Computed values

formula, symmetry, system, method, surface energy σ [J m-2]
BaMn2As2, I4/mmm, "(101) surface, ending in As over Mn", r²SCAN, 0.88